Computed values

At the DFT-r2SCAN level, a neutral silicon monovacancy (V_Si) (site 2 of 3) in tetragonal Ba₂Au₂Al₆Si₃ (I4mm, No. 107) (26-atom cell, μi = μi(pure element)) shows a defect formation energy of 0.82 eV. According to r2SCAN+SOC, rhombohedral Rh₂ZnSn₄ (R3̄m, No. 166) has a density of states within about 0.4 eV of the Fermi level of 0.408 states/eV per atom. At the rev-vdW-DF2 level, a (100) slab of tetragonal Li₂TlAsS₄ (I4̄2m, No. 121) (9.9 Å slab) shows an ionization potential of 6.01 eV. At the DFT-r2SCAN level, a neutral molybdenum monovacancy (V_Mo) in orthorhombic Ta₃Mo (Immm, No. 71) (simulation box of 36 atoms) shows a mean outward shift of the defect site's first shell of neighbours of -0.076 Å and a largest shift of a host atom of 0.093 Å. At the r2SCAN+D3(BJ) level, a (001) slab of ReO3-type calcium hexafluorozirconate (12.8 Å slab) shows an electron affinity of 2.55 eV. According to HSEsol+SOC, monoclinic LaRhSi₂ (P2₁/m, No. 11) has a density of states within about 0.2 eV of the Fermi level of 0.472 states/eV per atom. According to BLYP, Rh7In (Fm-3m) has a density of states within about 0.4 eV of the Fermi level of 1.111 states/eV per atom. At the PET-OMat-S (machine-learned potential) level, Ni2InSnBi2 (P42/mcm) shows a bulk modulus of 72 GPa. At the DFT (LDA) level, the (110) surface of USb (Fm-3m) (8.6 Å film) shows a density of states within about 0.2 eV of the Fermi level of 4.400 states/eV per atom, a spin polarisation near the Fermi level of 87.48 % and a largest spin moment on one atom of 2.433 μB. At the DFT-r2SCAN level, orthorhombic CoPd₅HfGe₄ (Amm2, No. 38) shows a mean distance from Pd to its 11 nearest neighbours of 2.770 Å. According to MEAM (force field), a (001) slab of tetragonal MnNi₂ (I4₁/amd, No. 141) (10.8 Å slab) has a surface energy of 1.79 J/m². At the DFT-r2SCAN level, Au substituting for Ge in Fe13Ge3 (Pm-3m) (1 in 6) shows a density of states within about 0.4 eV of the Fermi level of 0.628 states/eV per atom, a spin polarisation near the Fermi level of -45.29 %, a net spin moment of the cell of 68.57 μB and a largest spin moment on one atom of 2.863 μB. At the optB88-vdW level, orthorhombic KInSe (Cmcm, No. 63) (remark: doubtful: it includes the strain energy of another functional's geometry) shows an energy of formation of -0.86 eV per atom. According to DFT (LDA), a (100) slab of orthorhombic GaAl₂PSb₂ (Imm2, No. 44) (6.3 Å slab) (remark: doubtful: it includes the strain energy of another functional's geometry) has a surface energy of 0.76 J/m². According to r2SCAN+SOC, a titanium-for-scandium substitution (Ti_Sc) in tetragonal ScPt₂Si₂ (P4/nmm, No. 129) (1 of 8 replaced) (remark: doubtful: it includes the strain energy of another functional's geometry) has a substitution energy of 1.32 eV. At the DFT-PBEsol level, the (11-20) surface of CoNi4Cu3 (P3m1) (3.7 Å film) shows a work function of 4.58 eV. At the DFT-HSE06 level, a (112̄0) slab of trigonal Co₆PdNi (P3m1, No. 156) (3.8 Å slab) (remark: doubtful: the run may have ended in a false, metastable or unconverged electronic or spin state) shows a density of states within about 0.2 eV of the Fermi level of 0.162 states/eV per atom, a spin polarisation near the Fermi level of 39.23 % and a largest spin moment on one atom of 2.352 μB. At the DFT-HSE06 level, a (11-20) film of Mg₄Pt₂GaGe (ca. 11 Å thick, in the ordered crystal's own setting) shows a work function of 4.26 eV. According to DFT-r2SCAN, a neutral nickel monovacancy (V_Ni) in trigonal CoNi₂Ga₆ (P3̄m1, No. 164) (simulation box of 36 atoms) has a density of states within about 0.4 eV of the Fermi level of 0.487 states/eV per atom. According to r2SCAN+rVV10, a neutral oxygen monovacancy (V_O) (site 2 of 3) in triclinic KCr₃O₈ (P1̄, No. 2) (simulation box of 36 atoms) has a net spin moment of the cell of 11 μB and a largest spin moment on one atom of 2.391 μB. According to N12-SX, a (001) slab of monoclinic cadmium metagermanate (C2/c, No. 15) (5.3 Å slab) (remark: doubtful: it includes the strain energy of another functional's geometry) has a surface energy of 0.72 J/m². At the BEEF-vdW level, the (100) surface of AcZn2VN4 (I-42m) (13.4 Å film) shows a computed band gap of 0.77 eV. According to DFT-HSE06, a (001) slab of monoclinic KGaSe₂ (C2/c, No. 15) (21.4 Å slab) has an electron affinity of 2.48 eV. According to WC, a (101̄1) slab of diyttrium carbide electride (15.2 Å slab) has a density of states within about 0.2 eV of the Fermi level of 0.971 states/eV per atom.